full matrix elements in PBEsol, on HSE06's bands run on AgCd2AlTe4 [I-42m, no. 121] finished: electron mobility calculated with full electron–phonon matrix elements = 1000 cm²/(V s)
full matrix elements in PBEsol, on HSE06's bands run on B3 beryllium telluride, carriers: electrons finished: electron mobility calculated with full electron–phonon matrix elements = 390 cm²/(V s)
full matrix elements in PBEsol, on HSE06's bands run on holmium aluminate perovskite finished: electron mobility calculated with full electron–phonon matrix elements = 8 cm²/(V s)
full matrix elements in PBEsol, on HSE06's bands run on CuPt-ordered GaAlAs2 finished: electron mobility calculated with full electron–phonon matrix elements = 4700 cm²/(V s), hole mobility μ_h (full matrix elements) = 270 cm²/(V s)